La6Ag2Au (space group P-3m1, trigonal) | r2SCAN | N(E_F) including spin-orbit coupling 0.96 per eV per atom
TiP-type HfAs (space group P6_3/mmc, hexagonal) | r2SCAN | average Bader charge of Hf 1.69 e | average Bader charge of As -1.69 e
CsCa(N3)3·H2O (space group P-1, triclinic) | r2SCAN | enthalpy of formation -0.38 eV/atom
RbAgI2 (space group Cmcm, orthorhombic) | HSE06 | theoretical bandgap energy 3.09 eV
ZrNiSb (space group Pnma, orthorhombic) | r2SCAN | bulk elastic modulus 145 GPa
Ti2Pd9Bi (space group P4/mmm, tetragonal) | r2SCAN | Ti–Pd nearest-neighbor distance 2.71 Å | shortest Pd–Pd distance 2.72 Å | Pd–Bi nearest-neighbor distance 2.80 Å
CaAlIrO6 (space group P-31c, trigonal) | r2SCAN | normalized volume derivative of the magnetic moment, (V/M)(dM/dV) 0.23 | bulk modulus (K) 106 GPa
Li2PbRh2O6 (space group C2/m, monoclinic) | r2SCAN | enthalpy of formation -1.30 eV/atom